{"compound": "LaAu₂Li₂", "space_group": "I4/mmm", "method": "AM05", "average volume per atom [A^3/atom]": 20}
{"compound": "cubic ScPb₂TaO₆", "space_group": "Fm3̄m", "system": "at 3 GPa", "method": "PBEsol", "average volume per atom [A^3/atom]": 13}
{"compound": "CdZnO2", "space_group": "Pmmm", "system": "at 8 GPa", "method": "HSE06+D3", "computed minimum direct band gap [eV]": 1.697}
{"compound": "In₃Al₃As₄P₂", "space_group": "Cm", "system": "at 1 GPa", "method": "SCAN", "computed minimum direct band gap [eV]": 1.342}
{"compound": "ScZrTaO6", "space_group": "P42nm", "method": "r2SCAN", "unit-cell edge length a [Å]": 4.806, "c-axis lattice parameter [Å]": 9.537, "density [g/cm^3]": 6.227, "nearest-neighbor distance averaged over all atoms [Å]": 2.018, "shortest center-to-vertex distance in the Zr coordination polyhedron [Å]": 2.094, "longest Zr bond length in the first coordination shell [Å]": 2.117}
{"compound": "BaGa₂HfO₆", "space_group": "R3̄", "method": "rSCAN", "effective mass of electrons [mₑ]": 0.43}
{"compound": "SbGaS₂Se", "space_group": "Cmc2₁", "method": "TASK", "computed Eg [eV]": 2.2}
{"compound": "TaOsAgO₆", "space_group": "P312", "system": "(0001) plane strained biaxially by -1%", "method": "r2SCAN", "net spin moment [μB per atom]": 0.2}
{"compound": "NaHfPO₅", "space_group": "C2/c", "method": "SevenNet-0+D3(BJ) (machine-learned potential)", "formation energy [eV atom⁻¹]": -2.9}
{"compound": "gallium ferrite", "space_group": "P6₃/mmc", "method": "r2SCAN", "density [g/cm^3]": 5.504, "nearest-neighbor distance averaged over all atoms [Å]": 1.951, "unit-cell edge length a [Å]": 3.189, "c-axis lattice parameter [Å]": 11.89, "mean bond length between the Fe site and its 6 nearest neighbours [Å]": 2.085, "experimental value": "FeGaO3 (phase not stated): density 5.53 g/cm³ (Ga(2-x)Fe(x)O3 with x about 1, orthorhombic)"}
{"compound": "MoAl5", "space_group": "R32", "method": "EAM (force field)", "remark": "doubtful: it relaxed to a cell whose proportions differ from the given one's by over 8%", "Hill-averaged shear modulus GH [GPa]": 20.38, "Young's modulus E in the Hill approximation [GPa]": 55.85, "single-crystal elastic constant C11 [GPa]": 104.2, "single-crystal elastic constant C12 [GPa]": 59.43, "single-crystal elastic constant C13 [GPa]": 45.64, "single-crystal elastic constant C33 [GPa]": 137.0}
{"compound": "Cd₄Ga₆O₁₂S", "space_group": "I4̄3m", "method": "PBEsol", "directionally averaged hole effective mass (harmonic mean) [mₑ]": 0.756, "optical transition energy (median) [eV]": 7.508}
{"compound": "TaNb3As4Se4", "space_group": "C2", "system": "at 10 GPa", "method": "HSE06", "near-Fermi-level density of states (DOS, window half-width ≈ 0.4 eV) [states/eV per atom]": 0.407}
{"compound": "Y₁₂AlSn₃", "space_group": "P4/mmm", "method": "r2SCAN", "formation energy [eV atom⁻¹]": -0.4}
{"compound": "SrMgGe4", "space_group": "P6/mmm", "method": "HSE06", "computed Eg [eV]": 0.0}
{"compound": "molybdenum diarsenide", "space_group": "C2/m", "method": "r2SCAN", "shortest center-to-vertex distance in the As coordination polyhedron [Å]": 2.439, "longest As bond length in the first coordination shell [Å]": 2.948}